Simulation summary

Crystal; System; Theory; Remark; Result
InGaZnO4:H (R3m, 6.25% substitution on the O site, [H] = 3.1×10²¹ cm⁻³); crystal with Ga and Zn in separate layers, periodic array of neutral dopants, site beside 1 Ga and 3 Zn, at the undoped r2SCAN lattice, no spin-orbit coupling; LAK on r2SCAN geometries; not checked against measurements; cell volume times rms matrix element of the dopant potential between conduction states separated by 1.12 Å⁻¹ and lying 2.69 eV from the band edge 140 eV Å³
F-43m SiGe host with bismuth incorporated at 1.56% of the germanium lattice positions (3.7×10²⁰ cm⁻³); ordered alloy, neutral dopants in a periodic supercell, undoped r2SCAN lattice parameters, without SOC; r2SCAN; not checked against measurements; cell volume times rms matrix element of the dopant potential between conduction states separated by 0.57 Å⁻¹ and lying 0.04 eV from the band edge 30 eV Å³
antimony-doped In2O3 (Ia-3) containing 9.5×10²⁰ cm⁻³ of substitutional Sb_In (3.12% of that sublattice); periodic neutral impurity centers of point group -3, first coordination shell of 6 O, pristine r2SCAN lattice vectors, non-SOC calculation; HSE06 on r2SCAN geometries; "not checked against measurements; another form is close in energy, and other methods may prefer it; its carriers just fill a band of the ordered array, and might be free in a random alloy"; cell volume times rms matrix element of the dopant potential between conduction states separated by 0.62 Å⁻¹ and lying 1.21 eV from the band edge 210 eV Å³
SnO2 (P42/mnm) doped on the Sn site at an atomic ratio Pb/(Pb+Sn) of 6.25% (1.7×10²¹ cm⁻³); periodic neutral impurities, r2SCAN lattice of the undoped host, spin-orbit coupling neglected; HSE06 on r2SCAN geometries; not checked against measurements; cell volume times rms matrix element of the dopant potential between conduction states separated by 0.82 Å⁻¹ and lying 1.90 eV from the band edge 160 eV Å³
F-43m GaAs host with silicon incorporated at 1.56% of the gallium lattice positions (3.4×10²⁰ cm⁻³); periodic neutral impurities, r2SCAN lattice of the undoped host, spin-orbit coupling neglected; r2SCAN; not checked against measurements; cell volume times rms matrix element of the dopant potential between conduction states separated by 0.96 Å⁻¹ and lying 0.43 eV from the band edge 100 eV Å³
4H-SiC (P63mc) doped with nitrogen to 1.0×10²¹ cm⁻³ (2.08% of the silicon sites); ordered array of neutral impurities on hexagonal (h) sites, 4 nearest-neighbor C, pure host's r2SCAN lattice, local symmetry 3m, spin-orbit coupling neglected; r2SCAN; "not checked against measurements; another form is close in energy, and other methods may prefer it"; cell volume times rms matrix element of the dopant potential between conduction states separated by 1.18 Å⁻¹ and lying 0.00 eV from the band edge 35 eV Å³
ZnO (P63mc) with B on 2.78% of the Zn sites (1.2×10²¹ cm⁻³); periodic array of neutral dopants, at the undoped r2SCAN lattice, no spin-orbit coupling; r2SCAN; not checked against measurements; cell volume times rms matrix element of the dopant potential between conduction states separated by 0.60 Å⁻¹ and lying 1.05 eV from the band edge 45 eV Å³
3C-SiC (F-43m) with N on 3.7% of the C sites (1.8×10²¹ cm⁻³); periodic array of neutral dopants, at the undoped r2SCAN lattice, no spin-orbit coupling; r2SCAN; not checked against measurements; cell volume times rms matrix element of the dopant potential between conduction states separated by 0.96 Å⁻¹ and lying 0.89 eV from the band edge 28 eV Å³
F-43m SiGe host with bismuth incorporated at 3.12% of the germanium lattice positions (7.3×10²⁰ cm⁻³); ordered alloy, neutral dopants in a periodic supercell, undoped r2SCAN lattice parameters, without SOC; HSE06 on r2SCAN geometries; not checked against measurements; cell volume times rms matrix element of the dopant potential between conduction states separated by 0.57 Å⁻¹ and lying 0.04 eV from the band edge 28 eV Å³
heavily aluminum-doped β-Ga2O3 (C2/m) with dopants occupying 4.17% of the gallium sites (1.6×10²¹ atoms/cm³); ordered array of neutral impurities, 6 nearest-neighbor O, pure host's r2SCAN lattice, local symmetry Cs, spin-orbit coupling neglected; TASK on r2SCAN geometries; "not checked against measurements; another form is close in energy, and other methods may prefer it"; cell volume times rms matrix element of the dopant potential between conduction states separated by 0.67 Å⁻¹ and lying 1.21 eV from the band edge 25 eV Å³
F-43m InP host with tellurium incorporated at 3.12% of the phosphorus lattice positions (6.1×10²⁰ cm⁻³); periodically arranged neutral impurities, cell dimensions from r2SCAN+rVV10 for the undoped crystal, no spin-orbit interaction; TASK on r2SCAN geometries; not checked against measurements; cell volume times rms matrix element of the dopant potential between conduction states separated by 0.93 Å⁻¹ and lying 0.90 eV from the band edge 56 eV Å³
InGaZnO4:Al (R3m, 11.1% substitution on the Zn site, [Al] = 1.4×10²¹ cm⁻³); layered Ga/Zn ordering, periodically repeated neutral impurities, r2SCAN lattice of the pure host crystal, spin-orbit coupling not included; LAK on r2SCAN geometries; not checked against measurements; cell volume times rms matrix element of the dopant potential between conduction states separated by 0.73 Å⁻¹ and lying 1.51 eV from the band edge 7 eV Å³
SnO2 (P42/mnm) with Ce on 6.25% of the Sn sites (1.7×10²¹ cm⁻³); periodic array of neutral dopants, at the undoped r2SCAN lattice, no spin-orbit coupling; r2SCAN; not checked against measurements; cell volume times rms matrix element of the dopant potential between conduction states separated by 0.82 Å⁻¹ and lying 1.90 eV from the band edge 17 eV Å³
heavily strontium-doped ZnO (P63mc, 6.25% of the zinc replaced, 2.6×10²¹ dopant atoms/cm³); periodic neutral impurities, r2SCAN lattice of the undoped host, spin-orbit coupling neglected; r2SCAN; not checked against measurements; cell volume times rms matrix element of the dopant potential between conduction states separated by 0.60 Å⁻¹ and lying 1.05 eV from the band edge 57 eV Å³
F-43m InP host with selenium incorporated at 3.12% of the phosphorus lattice positions (6.1×10²⁰ cm⁻³); periodically arranged neutral impurities, cell dimensions from r2SCAN+rVV10 for the undoped crystal, no spin-orbit interaction; TASK on r2SCAN geometries; not checked against measurements; cell volume times rms matrix element of the dopant potential between conduction states separated by 0.93 Å⁻¹ and lying 0.90 eV from the band edge 58 eV Å³
SnO2 (P42/mnm) doped on the Sn site at an atomic ratio Pb/(Pb+Sn) of 4.17% (1.1×10²¹ cm⁻³); periodic neutral impurities, r2SCAN lattice of the undoped host, spin-orbit coupling neglected; r2SCAN; not checked against measurements; cell volume times rms matrix element of the dopant potential between conduction states separated by 0.65 Å⁻¹ and lying 1.50 eV from the band edge 180 eV Å³
Si (Fd-3m) with C on 1.56% of the Si sites (7.7×10²⁰ cm⁻³); periodic array of neutral dopants, at the undoped r2SCAN lattice, no spin-orbit coupling; r2SCAN; not checked against measurements; cell volume times rms matrix element of the dopant potential between conduction states separated by 0.58 Å⁻¹ and lying 0.04 eV from the band edge 25 eV Å³
InGaZnO4:Sn (R3m, 25% substitution on the Ga site, [Sn] = 3.1×10²¹ cm⁻³); layered Ga/Zn ordering, periodically repeated neutral impurities, r2SCAN lattice of the pure host crystal, spin-orbit coupling not included; r2SCAN; not checked against measurements; cell volume times rms matrix element of the dopant potential between conduction states separated by 1.12 Å⁻¹ and lying 2.69 eV from the band edge 95 eV Å³
hexagonal GaN (P63mc) in which Si substitutes for 2.08% of the Ga (dopant concentration 9.2×10²⁰ cm⁻³); periodic neutral impurities, r2SCAN lattice of the undoped host, spin-orbit coupling neglected; HSE06 on r2SCAN geometries; not checked against measurements; cell volume times rms matrix element of the dopant potential between conduction states separated by 0.61 Å⁻¹ and lying 1.21 eV from the band edge 27 eV Å³
3C-SiC (F-43m) with Sn on 3.7% of the Si sites (1.8×10²¹ cm⁻³); periodic array of neutral dopants, at the undoped r2SCAN lattice, no spin-orbit coupling; TASK on r2SCAN geometries; not checked against measurements; cell volume times rms matrix element of the dopant potential between conduction states separated by 0.96 Å⁻¹ and lying 0.89 eV from the band edge 4 eV Å³
heavily boron-doped GaAs (F-43m, 1.4×10²¹ dopant atoms/cm³ on 6.25% of the gallium sites); periodic neutral impurities, r2SCAN lattice of the undoped host, spin-orbit coupling neglected; TASK on r2SCAN geometries; not checked against measurements; cell volume times rms matrix element of the dopant potential between conduction states separated by 1.11 Å⁻¹ and lying 0.41 eV from the band edge 32 eV Å³
tantalum-doped In2O3 (Ia-3) containing 9.5×10²⁰ cm⁻³ of substitutional Ta_In (3.12% of that sublattice); periodic neutral impurity centers of point group 2, first coordination shell of 6 O, pristine r2SCAN lattice vectors, non-SOC calculation; TASK on r2SCAN geometries; "not checked against measurements; another form is close in energy, and other methods may prefer it"; cell volume times rms matrix element of the dopant potential between conduction states separated by 0.62 Å⁻¹ and lying 1.21 eV from the band edge 28 eV Å³
Ga-site-doped InGaZnO4 (R3m, Sn/(Sn + Ga) = 4 at.%, N_Sn = 4.9×10²⁰ cm⁻³); layered Ga/Zn ordering, periodically repeated neutral impurities, r2SCAN lattice of the pure host crystal, spin-orbit coupling not included; TASK on r2SCAN geometries; not checked against measurements; cell volume times rms matrix element of the dopant potential between conduction states separated by 0.50 Å⁻¹ and lying 0.80 eV from the band edge 230 eV Å³
β-Ga2O3 (C2/m) with W on 4.17% of the Ga sites (1.6×10²¹ cm⁻³); periodic array of neutral dopants, site beside 6 O, at the undoped r2SCAN lattice, site symmetry m, no spin-orbit coupling; TASK on r2SCAN geometries; not checked against measurements; cell volume times rms matrix element of the dopant potential between conduction states separated by 0.67 Å⁻¹ and lying 1.21 eV from the band edge 52 eV Å³
Ce-doped SnO2 (P42/mnm, 3.12% of Sn sites substituted, 8.6×10²⁰ cm⁻³); periodic neutral impurities, r2SCAN lattice of the undoped host, spin-orbit coupling neglected; HSE06 on r2SCAN geometries; not checked against measurements; cell volume times rms matrix element of the dopant potential between conduction states separated by 0.66 Å⁻¹ and lying 1.28 eV from the band edge 140 eV Å³
Si (Fd-3m) with Sn on 0.463% of the Si sites (2.3×10²⁰ cm⁻³); periodic array of neutral dopants, at the undoped r2SCAN lattice, no spin-orbit coupling; r2SCAN; not checked against measurements; cell volume times rms matrix element of the dopant potential between conduction states separated by 0.39 Å⁻¹ and lying 0.00 eV from the band edge 7 eV Å³
Ge (Fd-3m) with Sb on 3.12% of the Ge sites (1.4×10²¹ cm⁻³); periodic array of neutral dopants, at the undoped r2SCAN lattice, no spin-orbit coupling, conduction band edge taken at L; LAK on r2SCAN geometries; not checked against measurements; cell volume times rms matrix element of the dopant potential between conduction states separated by 1.11 Å⁻¹ and lying 0.03 eV from the band edge 13 eV Å³
Nb-doped SnO2 (P42/mnm, 3.12% of Sn sites substituted, 8.6×10²⁰ cm⁻³); periodic neutral impurities, r2SCAN lattice of the undoped host, spin-orbit coupling neglected; TASK on r2SCAN geometries; "not checked against measurements; dopant states pin the Fermi level, so the carrier count is an estimate"; cell volume times rms matrix element of the dopant potential between conduction states separated by 0.66 Å⁻¹ and lying 1.28 eV from the band edge 86 eV Å³
InGaZnO4:Zr (R3m, 11.1% substitution on the Ga site, [Zr] = 1.4×10²¹ cm⁻³); layered Ga/Zn ordering, periodically repeated neutral impurities, r2SCAN lattice of the pure host crystal, spin-orbit coupling not included; r2SCAN; not checked against measurements; cell volume times rms matrix element of the dopant potential between conduction states separated by 0.73 Å⁻¹ and lying 1.51 eV from the band edge 50 eV Å³
heavily scandium-doped InAs (F-43m, 1.1×10²¹ dopant atoms/cm³ on 6.25% of the indium sites); periodically arranged neutral impurities, cell dimensions from r2SCAN+rVV10 for the undoped crystal, no spin-orbit interaction; LAK on r2SCAN geometries; not checked against measurements; cell volume times rms matrix element of the dopant potential between conduction states separated by 1.03 Å⁻¹ and lying 1.19 eV from the band edge 91 eV Å³
hexagonal ZnO (P63mc) in which In substitutes for 2.08% of the Zn (dopant concentration 8.8×10²⁰ cm⁻³); periodic neutral impurities, r2SCAN lattice of the undoped host, spin-orbit coupling neglected; LAK on r2SCAN geometries; not checked against measurements; cell volume times rms matrix element of the dopant potential between conduction states separated by 0.60 Å⁻¹ and lying 1.05 eV from the band edge 110 eV Å³
ZnO (P63mc) with Ga on 2.78% of the Zn sites (1.2×10²¹ cm⁻³); periodic array of neutral dopants, at the undoped r2SCAN lattice, no spin-orbit coupling; r2SCAN; not checked against measurements; cell volume times rms matrix element of the dopant potential between conduction states separated by 0.60 Å⁻¹ and lying 1.05 eV from the band edge 40 eV Å³